{"compound": "tetragonal CoB", "space_group": "I4_1/amd", "system": "(001) plane strained biaxially by -1%", "method": "PBEsol+DMFT", "largest lasting moment of a d shell in the paramagnet [μB]": 0.165, "largest instantaneous moment of a d shell [μB]": 1.411, "mass enhancement of the quasiparticles": 1.369}
{"compound": "Hf2Mn3Ir", "space_group": "R-3m", "system": "spins up-up-down", "method": "MS-B86bl", "theoretical band gap [eV]": 0.00}
{"compound": "CN2OSe2", "space_group": "P212121", "system": "at 4 GPa", "method": "r2SCAN+D3(BJ)", "hole mass (harmonic mean over directions) [m_e]": 1.955}
{"compound": "Ba2CuInO3S", "space_group": "P4/nmm", "method": "M06-SX", "theoretical smallest direct gap [eV]": 2.081, "median energy of the optical transitions [eV]": 8.230}
{"compound": "tetragonal KGaPbS4", "space_group": "I-4", "method": "PBEsol", "hole mass (harmonic mean over directions) [m_e]": 1.393, "shear modulus (Hill average) [GPa]": 8.34, "Young's modulus (Hill average) [GPa]": 21.41, "elastic constant C11 [GPa]": 37.09, "elastic constant C12 [GPa]": 8.75}
{"compound": "Mg4Rh2PtAu", "space_group": "R-3m", "system": "-1% biaxial strain in the (0001) plane", "method": "PBEsol", "density of states within about 0.2 eV of the Fermi level [states/eV per atom]": 0.171, "energy relative to the unstrained cell [meV/atom]": 2.750, "mean in-plane stress, positive in tension [GPa]": -2.866}
{"compound": "tetragonal Mg2Zr2CoPdIn2", "space_group": "P-4m2", "method": "r2SCAN", "density of states within about 0.2 eV of the Fermi level [states/eV per atom]": 0.387}
{"compound": "tetragonal AgCu", "space_group": "P4/mmm", "method": "EAM (force field)", "remark": "doubtful: it relaxed to a cell whose proportions differ from the given one's by over 8%", "volume [Å³ per atom]": 14.6}
{"compound": "orthorhombic Al3N2As", "space_group": "Cmc2_1", "method": "HSE06+BSE", "refractive index at 589 nm with excitons": 2.906}
{"compound": "Zr3NbSe8", "space_group": "P-6m2", "method": "MS-PBEl", "density of states within about 0.4 eV of the Fermi level [states/eV per atom]": 0.479}
{"compound": "monoclinic C22H14N2", "space_group": "P2_1/c", "system": "at 3 GPa", "method": "HSE06+D3(BJ)", "remark": "without LO-TO splitting", "top optical phonon [cm⁻¹]": 3599}
{"compound": "orthorhombic ordered Sn0.75Ge0.25Te", "space_group": "Cmmm", "method": "TPSSh", "remark": "doubtful: it includes the strain energy of another functional's geometry", "energy relative to the P2/c order [meV/atom]": -5.721}
{"compound": "Fe2Co5Ni5", "space_group": "C2/m", "method": "EAM (force field)", "bulk modulus [GPa]": 167}
{"compound": "Ti6Ga2O", "space_group": "Fm-3m", "method": "SevenNet-0 (machine-learned potential)", "remark": "without LO-TO splitting", "top optical phonon [cm⁻¹]": 387}
{"compound": "ZnCoCr3AlSe8", "space_group": "R3m", "method": "HSE06", "remark": "not the ground state", "theoretical band gap [eV]": 1.33}
{"compound": "tetragonal GdPdBi", "space_group": "P4/nmm", "method": "PBEsol", "volume [Å³ per atom]": 26.3}